Computed values

formula  space group  case  functional  remark  result
Sr2ZnPBi  Cmc21  -  PBEsol  -  formation energy from the elements -0.8 eV atom⁻¹
RbMgAgTe2  I-4m2  -  PET-MAD-S 1.6 (machine-learned potential)  -  single-crystal elastic constant C44 8.12 GPa; νH 0.291; polycrystalline longitudinal elastic wave velocity vl 2.718 km/s; transverse wave speed cT in a polycrystalline solid 1.476 km/s; Debye temperature (elastic) 154.4 K
SrCaSe4  P4/nbm  -  r²SCAN  doubtful: two programs disagree under PBEsol  Im(ñ) at 589 nm 0.103
VFeCoSi  P4222, tetragonal  -  PET-OMat-S (machine-learned potential)  -  single-crystal elastic constant C44 117.2 GPa; νH 0.303; polycrystalline longitudinal elastic wave velocity vl 6.863 km/s; transverse wave speed cT in a polycrystalline solid 3.645 km/s; Debye temperature (elastic) 539.8 K
Ge4Se3Te  Pm, monoclinic  +1.6% [010] uniaxial strain, lateral dimensions fixed  optPBE-vdW  -  calculated minimum direct band gap 0.806 eV
Sr4MgZnSb4  Cm, monoclinic  +0.75% equibiaxial strain in (001)  r²SCAN  -  effective mass of electrons 0.30 m₀
W3TiC2Ge2  P3m1, trigonal  same cell size and shape as Nb3TiC2Ge2  r²SCAN+SOC  -  electronic DOS in a window of about ±0.2 eV centered on the Fermi energy 0.394 states/eV per atom
CsZnBi  P4/nmm, tetragonal  -  PET-MAD-S 1.6 (machine-learned potential)  -  VRH shear modulus G 9.62 GPa; E_VRH 23.86 GPa; single-crystal elastic constant C11 34.47 GPa; single-crystal elastic constant C12 8.31 GPa; single-crystal elastic constant C13 10.08 GPa; single-crystal elastic constant C33 17.86 GPa
Sn3O  R32, rhombohedral  -  PBEsol  -  atomic volume 22 Å3/atom
Ni4Au3  I4/mmm  -  PBEsol  -  density ρ 14.77 g/cm^3; average nearest-neighbor distance ⟨dNN⟩ 2.502 Å; cell parameter a 2.767 Å; cell length c 24.26 Å; mean bond length between the Au site and its 12 nearest neighbours 2.758 Å
MnNi6Zn  P-6m2, hexagonal  -  MACE-MPA-0 (machine-learned potential)  -  min. optical phonon freq. at Γ (imag. as negative) 115.6 1/cm
Mg3SnSi2O8  C2/m  +2% biaxial strain in the (100) plane  PBEsol  -  effective mass of electrons 2.91 m₀
ZrRhAgSn  F-43m, cubic  -  PBEsol  without LO-TO splitting  ω_max(Γ) 169 1/cm
MgHgS2  P3m1, trigonal  -  PBEsol+D3(BJ)  -  atomic volume 23 Å3/atom
AgScTeS  I212121  -  r²SCAN  -  formation energy from the elements -1.0 eV atom⁻¹
Cd3ZnS3Te  P3m1  -  PBEsol  -  formation energy from the elements -0.5 eV atom⁻¹